DFT results

| crystal | case | method | remark | nearest surface B distance from adsorbate Rh [Å] | shortest adsorbate-surface Rh-Rh bond length [Å] | nearest surface B distance from adsorbate C [Å] | nearest surface B distance from adsorbate O [Å] | longest C–C bond in the adsorbed species [Å] | longest Rh-O bond length in the adsorbate [Å] |
|---|---|---|---|---|---|---|---|---|---|
| Rh(acac)2 on Rh(111) with 23.5 preadsorbed B atoms per nm² | 1.57 nm² cell, acac: acetylacetonate | rev-vdW-DF2 | the surface itself rearranges; the layer rearranges into a higher form than its reference, and a lower one may exist; the layer has a lower arrangement that the search missed; the search may have missed a lower arrangement of the layer | 2.06 | 2.87 | 1.59 | 1.39 | 1.57 | 2.37 |